Computed values

Formula & Space group & Theory & Incompressibility [GPa] \\
\hline
BeCdSn2Sb4 & I-42m & MACE-MPA-0 (machine-learned potential) & 47 \\
AuLa3Ni2 & P4/mmm, No. 123 & BEEF-vdW & 62 \\
SeSr6Te5 & C2/m, No. 12 & PET-OMAD-S (machine-learned potential) & 35 \\
PSbSnSr2 & P21/m, No. 11 & PET-MAD-S 1.6 (machine-learned potential) & 35 \\